Crystal  Space group  System  Theory  Remark  Result  lab value
Ti4AlC2Sn  P-6m2  +4.5% shear strain between [11-20] and [0001]  LAK  -  density of electronic states g(E) within roughly 0.2 eV on either side of the Fermi level 0.323 states/eV per atom  -
antiperovskite Cr3GaN  -  -1.5% uniaxial strain along [111]  DFT (LDA)  -  density of electronic states g(E) within roughly 0.2 eV on either side of the Fermi level 0.942 states/eV per atom; strain energy 1.899 meV/atom; uniaxial stress (tension positive) -3.933 GPa  -
Ga  Cmcm  -  DFT-PBEsol  -  density of electronic states g(E) within roughly 0.2 eV on either side of the Fermi level 0.354 states/eV per atom  -
AgAuSn6Bi2  C2  -  AM05  -  density of electronic states g(E) within roughly 0.2 eV on either side of the Fermi level 0.468 states/eV per atom  -
PdFe  Pm-3m  at 7.5 GPa  DFT-PBE  -  density of electronic states g(E) within roughly 0.2 eV on either side of the Fermi level 1.367 states/eV per atom; spin polarisation of the electronic states near the Fermi level -84.90 %; largest local magnetic moment (spin contribution) 3.001 Bohr magnetons  PdFe (CuAuI type, P4/mmm) at ambient pressure: ordered moment = 2.85 μB (for Fe)
NaLiSn4As4  P2/m  -0.8% biaxial strain in the (001) plane  SCAN  -  density of electronic states g(E) within roughly 0.2 eV on either side of the Fermi level 0.262 states/eV per atom  -
Sn3Se2Te4  P3m1  -  DFT-PBE  -  density of electronic states g(E) within roughly 0.2 eV on either side of the Fermi level 0.525 states/eV per atom  -
WPtSe2Te2  P2/m  -  optB88-vdW  doubtful: the average over energy may be far from the value at the Fermi level itself, and can even change the other way  density of electronic states g(E) within roughly 0.2 eV on either side of the Fermi level 0.617 states/eV per atom  -
PbCaNb2O6  P4/mmm  -  DFT-PBE  -  density of electronic states g(E) within roughly 0.2 eV on either side of the Fermi level 0.298 states/eV per atom  -
Ti2TaMoSi4  Pmm2  +0.75% biaxial strain in the (001) plane  DFT-PBE  -  density of electronic states g(E) within roughly 0.2 eV on either side of the Fermi level 0.473 states/eV per atom  -
iron tetraboride  Pnnm  -  SCAN  -  density of electronic states g(E) within roughly 0.2 eV on either side of the Fermi level 0.292 states/eV per atom  -
copper(II) sulfide  P42/mmc  +3% biaxial strain in the (001) plane  PBEsol+D3(BJ)  -  density of electronic states g(E) within roughly 0.2 eV on either side of the Fermi level 0.381 states/eV per atom; avg. Fermi velocity vF 6.463 10⁵ m/s  -
NaPt3B  P6/mmm  -  DFT-r2SCAN  -  density of electronic states g(E) within roughly 0.2 eV on either side of the Fermi level 0.283 states/eV per atom  -
Hg5S2SeTe2  I4mm  -  optB88-vdW  -  density of electronic states g(E) within roughly 0.2 eV on either side of the Fermi level 0.500 states/eV per atom  -
AuAl  R-3m  -  DFT-r2SCAN  -  density of electronic states g(E) within roughly 0.2 eV on either side of the Fermi level 0.323 states/eV per atom; avg. Fermi velocity vF 11.15 10⁵ m/s; Voigt–Reuss–Hill shear modulus 19.56 GPa; Young's modulus E in the Hill approximation 55.51 GPa; single-crystal elastic constant C11 109.9 GPa; single-crystal elastic constant C12 98.62 GPa  -
Mn2AlP2  Cmmm  -  DFT (LDA)  -  density of electronic states g(E) within roughly 0.2 eV on either side of the Fermi level 0.756 states/eV per atom; spin polarisation of the electronic states near the Fermi level -13.23 %; largest local magnetic moment (spin contribution) 1.678 Bohr magnetons  -
niobium-tin  Pm-3m  +1.2% shear strain between [001] and [110]  DFT (LDA)  -  density of electronic states g(E) within roughly 0.2 eV on either side of the Fermi level 0.995 states/eV per atom  -
MgAl  R-3m  -  optB88-vdW  -  density of electronic states g(E) within roughly 0.2 eV on either side of the Fermi level 0.388 states/eV per atom  -
ZrFeP  P-62m  -  DFT-PBE  -  density of electronic states g(E) within roughly 0.2 eV on either side of the Fermi level 0.512 states/eV per atom; spin polarisation of the electronic states near the Fermi level -33.70 %; largest local magnetic moment (spin contribution) 1.239 Bohr magnetons  -
Sb2RuCoO6  P4mm  at 2 GPa  LDA+U  -  density of electronic states g(E) within roughly 0.2 eV on either side of the Fermi level 0.518 states/eV per atom; spin polarisation of the electronic states near the Fermi level -53.96 %; largest local magnetic moment (spin contribution) 2.777 Bohr magnetons  -
PtPdNi2Ge4  Pm  -  DFT-PBEsol  -  density of electronic states g(E) within roughly 0.2 eV on either side of the Fermi level 0.312 states/eV per atom  -
platinum  -  at 3 GPa  DFT-PBEsol  -  density of electronic states g(E) within roughly 0.2 eV on either side of the Fermi level 1.755 states/eV per atom; avg. Fermi velocity vF 4.380 10⁵ m/s  -
RuFe5Pt2  Cmmm  +2.25% shear strain between [100] and [010]  revPBE  -  density of electronic states g(E) within roughly 0.2 eV on either side of the Fermi level 1.301 states/eV per atom; spin polarisation of the electronic states near the Fermi level -14.10 %; largest local magnetic moment (spin contribution) 2.830 Bohr magnetons  -
Hf2ZrTi2N5  Imm2  +0.8% biaxial strain in the (100) plane  DFT (LDA)  -  density of electronic states g(E) within roughly 0.2 eV on either side of the Fermi level 0.366 states/eV per atom; strain energy 2.566 meV/atom; ⟨σ∥⟩ (tension positive) 4.729 GPa  -